Simulation summary

- Ti2NiO5 (Cmcm, No. 63), (001) slab, 9.8 Å slab: r2SCAN largest on-site spin moment 1.645 Bohr magnetons
- AgMg3Sr4 (P4/mmm, No. 123), (110) slab, 8.6 Å slab: r2SCAN mean distance to the closest neighbouring atom 3.442 Å, slab thickness between the outermost nuclei 6.031 Å, shortest interatomic distance 3.239 Å
- IrK2Cl2Br4 (C2/m, No. 12), (110) slab, 11.5 Å slab: HSE06 (remark: doubtful) calculated VBM–CBM gap 1.08 eV
- OsSi2 (Cmce, No. 64), Mn substituting for Os (site 2 of 2), 1 out of 8: PBEsol+DMFT maximum dynamically screened moment of a d shell in the paramagnetic state 1.227 Bohr magnetons, largest instantaneous d-electron local moment 2.046 Bohr magnetons